DFT results

SevenNet-l3i5 (machine-learned potential) gives O3RuSr (P63/mmc) a lowest ω_opt(Γ) (< 0 if imaginary) of -151.6 1/cm.

MACE-MPA-0 (machine-learned potential) predicts that Au3Ta5 (P4/mmm) has a lowest ω_opt(Γ) (< 0 if imaginary) of 23.15 1/cm.

DFT-PBEsol predicts that Al2Co5Mo (R-3m) (remark: doubtful) has a lowest ω_opt(Γ) (< 0 if imaginary) of 133.8 1/cm.

r2SCAN+D3(BJ) predicts that C2H9N11O8 (C2/c) (at 1.5 GPa) has a lowest ω_opt(Γ) (< 0 if imaginary) of 46.22 1/cm.

MACE-MPA-0 (machine-learned potential) gives C2CrN2Ti3 (P3m1) a lowest ω_opt(Γ) (< 0 if imaginary) of 90.92 1/cm.

MACE-MPA-0 (machine-learned potential) gives C3Ge3Si4Sn2 (Pmm2) a lowest ω_opt(Γ) (< 0 if imaginary) of 64.99 1/cm.

MACE-MPA-0 (machine-learned potential) predicts that MnFe2Pt9 (P4/mmm) (remark: not the ground state) has a lowest ω_opt(Γ) (< 0 if imaginary) of 62.43 1/cm.

PET-MAD-S 1.6 (machine-learned potential) predicts that B2Ga2N5Sc (R3m) has a lowest ω_opt(Γ) (< 0 if imaginary) of -48.20 1/cm.